DFT results

When a (110) film of Zr3AlN (about 10 Å thick, with Ga for the outermost Al) is calculated with HSE06, the computed Eg is 0.00 eV. When trigonal Ta4IrRuAl6 [P-3m1, No. 164] is calculated with HSE06, the computed Eg is 0.00 eV.